According to PET-OMat-S (machine-learned potential), Au2 Ge2 Sm1 in I4/mmm has an elastic modulus C44 of 24.46 GPa, an isotropic Poisson ratio (VRH) of 0.387, a polycrystalline P-wave velocity of 3.277 km s⁻¹, a transverse sound velocity v_t of the polycrystalline aggregate of 1.407 km s⁻¹ and a θ_D from elastic constants of 172.6 K. At the PBEsol level, Cd2 In3 Ti1 Zn1 in C2/m shows an average volume per atom of 21.4 Å^3/atom. According to PBEsol, Ag1 Au8 in I4/mmm has a DOS within ~0.2 eV of E_F of 0.285 states/eV per atom. At the HSE06+D3(BJ) level, C4H8N2OS in P21/c (at 4 GPa) (remark: doubtful: the cell may not be fully relaxed; without LO-TO splitting) shows a top zone-centre optical mode of 3595 cm-1. According to TM, Al1 Ba2 Sn1 in R3m (remark: doubtful: it includes the strain energy of another functional's geometry) has an E_f of -0.38 eV per atom. According to PBEsol, Hf3Ru2Ni in I4/mmm (I4/mmm order with 67% unlike pairs) has an E_f of -0.61 eV per atom. According to HSE06+D3(BJ), CuAgC8N6 in Cm has a calculated band gap of 4.19 eV. At the r2SCAN level, Al1 In1 Pt6 in P4/mmm shows an E_f of -0.58 eV per atom. According to PBEsol, Cr3Au5 in Cmmm (at 2 GPa) (remark: not the ground state) has a calculated band gap of 0.00 eV. At the OFR2 level, Al7 As6 Ga1 P2 in Pm shows a directional harmonic mean hole mass ⟨1/m_h*⟩⁻¹ of 0.269 mₑ. According to r2SCAN, Cd1 Co2 In2 Mg1 Ni2 in P-4m2 (at 2 GPa) (remark: doubtful) has an orbital magnetic moment μ_L of the most magnetic species of 0.074 Bohr magnetons. At the r²SCAN+D3(BJ) level, C22H8NiO6S12 in P21/c (at 3 GPa) (remark: doubtful: two programs disagree under rVV10) shows an electron effective mass m* of 1.87 mₑ. According to rev-vdW-DF2, β-tin selenide (+2% uniaxial strain along [001], other dimensions held) has a calculated direct gap E_g,dir of 0.382 eV. In the lab, unstrained SnSe (orthorhombic, Pnma) shows a smallest direct gap of 1.2 eV (300 K). According to vdW-DF-cx, Co1 Cr1 Ir2 in Pmmn has a DOS within ~0.2 eV of E_F of 0.925 states/eV per atom. According to PBEsol+D3(BJ), C10H8N2 in P21/c (at 4.5 GPa) has a directional harmonic mean hole mass ⟨1/m_h*⟩⁻¹ of 2.344 mₑ. At the PBEsol level, As2 Ga3 Sb1 in Immm shows an average volume per atom of 20.1 Å^3/atom. According to rSCAN, silicon (Si) in C2/m (+1.2% biaxial strain in the (010) plane) (remark: doubtful: the k-points may have missed a band edge, or a crossing of bands) has an electron effective mass m* of 0.30 mₑ. When unstrained Si (phase not stated) is measured, the electron mass is 0.19 m_e (smallest effective mass). At the r²SCAN+SOC level, Ga3AlBP5 in R3m shows an average volume per atom of 18.6 Å^3/atom. At the WC level, LiSnNO in Pmmn (remark: doubtful: it includes the strain energy of another functional's geometry) shows an E_f of -1.01 eV per atom. According to LDA, Co3PtGe4 in C2/m (remark: doubtful: it includes the strain energy of another functional's geometry) has an E_f of -0.33 eV per atom. At the HSE06 level, CdZn5Se4Te2 in P31m (+0.8% biaxial strain in the (0001) plane) shows an average volume per atom of 26.2 Å^3/atom. At the SevenNet-l3i5 (machine-learned potential) level, Cd2 Pb3 V1 Zn1 in C2/m (remark: not the ground state) shows a lowest zone-center optical phonon frequency (negative if imaginary) of -30.39 cm-1. At the r2SCAN level, mercurous fluoride (HgF) in I4/mmm (at 1.5 GPa) shows a calculated direct gap E_g,dir of 2.906 eV. At the HSE06 level, Al1 C4 F2 O2 in P-1 (on the lattice of TlC4O2F2) shows a calculated band gap of 0.00 eV.